Within HSE06, the (100) surface of MoSn₅ [I4/mcm] (7.1-Å-thick slab) is found to have a vacuum work function of 4.3 eV.